bixbyite In2O3 (Ia-3), Ir on In's site, in its lowest form at each charge; r2SCAN meta-GGA (remark: the supercell may bias an open shell's anisotropy; not checked against measurements); biaxial strain coefficient of the defect formation energy ((001) plane, tensile positive), lowest value over all orientations, charge state +1, Fermi energy at the valence-band edge 43 meV/%; largest (most positive) strain derivative of the formation energy among defect orientations, (001) biaxial tension, charge state +1, Fermi level at the valence band maximum 72 meV/%; lowest slope of formation energy vs. tensile strain among defect orientations, uniaxial stress along [110], charge +1, Fermi level at the valence band maximum 13 meV/%; max. dE_f/dε over orientations (uniaxial stress ∥ [110], tensile ε > 0, q = +1, EF = E_VBM) 27 meV/%
beta-gallium sesquioxide (C2/m), oxygen–gallium divacancy, global-minimum configuration found for each charge state; HSE06 hybrid DFT (remark: the supercell may bias an open shell's anisotropy; not checked against measurements); dE_f/dε for biaxial strain in the (001) plane, tension positive, q = 0 143 meV/%; dE_f/dε (uniaxial stress ∥ [100], tensile ε > 0, q = 0) 28 meV/%